First-principles data

compound; symmetry; system; theory; remark; formation energy [eV]
InGa4AlN6; Cm; neutral In-on-Ga antisite (site 4 of 4), 36-atom cell, from the pure elements; PBEsol+D3; doubtful: it includes the strain energy of another functional's geometry; 1.31
tetragonal AlGa2N3; I-4m2; neutral vacancy on the Al sublattice (V_{Al}), 30-atom cell, from the pure elements; PBE; doubtful: it includes the strain energy of another functional's geometry; 9.31
Mg2Si; Fm-3m; neutral Mg vacancy, 24-atom cell, Mg-rich; PBEsol; doubtful; 1.89
rhombohedral Al2InScO6; R3; neutral vacancy on the In sublattice (V_{In}), 40-atom cell, from the pure elements; PBE; doubtful: it includes the strain energy of another functional's geometry; 7.55
HfZrO4; Pc; neutral Zr vacancy, 24-atom cell, from the pure elements; MACE-MPA-0 (machine-learned potential); -; 15.33
orthorhombic Nb2OC; Imm2; neutral vacancy on the Nb sublattice (V_{Nb}) (next to 4 C and 2 O), 36-atom cell, from the pure elements; LDA; doubtful: it includes the strain energy of another functional's geometry; 4.19
triclinic Rb; P1; neutral vacancy (V_{Rb}) (site 1 of 8), 24-atom cell, from the pure elements; r²SCAN; doubtful: it includes the strain energy of another functional's geometry; 0.23
monoclinic Nb2YLaO8; C2; neutral vacancy on the O sublattice (V_{O}) (site 1 of 4), 24-atom cell, from the pure elements; PBEsol; -; 5.81
Sn2ZrPtS4Se4; -; neutral Sn vacancy in a sheet, 36-atom cell, from the pure elements; PET-OMAD-S+D3(BJ) (machine-learned potential); -; 3.35
monoclinic ordered Ge0.5Si0.5O2; P21/c; neutral Ge-on-Si antisite (Ge_{Si}), 36-atom cell, from the pure elements; PBEsol; doubtful; 2.98
orthorhombic PbAu2P2; Cmcm; neutral vacancy on the Au sublattice (V_{Au}) (3-fold site), 30-atom cell, from the pure elements; PET-MAD-S 1.6 (machine-learned potential); -; 0.53
inverse spinel SnCd2O4; Imma; neutral Cd self-interstitial (Cd_{i}), 28-atom cell, from the pure elements; MACE-MPA-0 (machine-learned potential); -; 1.72
monoclinic ordered Ba0.5Sr0.5Si2; P2/m; neutral vacancy on the Si sublattice (V_{Si}) (site 1 of 2), 24-atom cell, from the pure elements; PET-MAD-S 1.6 (machine-learned potential); -; 0.60
tetragonal ordered Hf0.75Zr0.25O2; P-4m2; neutral vacancy on the O sublattice (V_{O}) (site 1 of 4), 48-atom cell, from the pure elements; LDA; doubtful: it includes the strain energy of another functional's geometry; 6.73
Ge2PbC3; P3m1; neutral Pb-on-Ge antisite (site 2 of 2), 24-atom cell, from the pure elements; PBEsol; -; 1.78
B3 TiC; -; neutral Ti self-interstitial (Ti_{i}), 54-atom cell, Ti-rich; PBEsol; -; 0.60
Ga4Sb3P; P-43m; neutral Ga vacancy, 32-atom cell, from the pure elements; PET-OMAD-S (machine-learned potential); -; 1.96
trigonal AlInPSb; P3m1; neutral vacancy on the Al sublattice (V_{Al}), 36-atom cell, from the pure elements; PBEsol; doubtful; 2.38
CaCN2; R-3m; neutral Cu interstitial, 32-atom cell, from the pure elements; PET-OMat-S (machine-learned potential); -; 2.91
Mo3Fe3N; Fd-3m; neutral Fe vacancy (6-fold site), 28-atom cell, from the pure elements; SevenNet-l3i5 (machine-learned potential); not the ground state; 2.07
CdZnTe2; R3m; neutral Te interstitial, 28-atom cell, from the pure elements; optB88-vdW; doubtful: it includes the strain energy of another functional's geometry; 1.86
HfPdSi; Pnma; neutral Si vacancy, 24-atom cell, from the pure elements; PBE; -; 3.20
InTe; Fm-3m; neutral In vacancy, 32-atom cell, In-rich; MACE-MPA-0 (machine-learned potential); -; 0.41
rhombohedral WTi7C4; R3m; neutral C self-interstitial (C_{i}), 24-atom cell, from the pure elements; SCAN; doubtful: it includes the strain energy of another functional's geometry; -2.35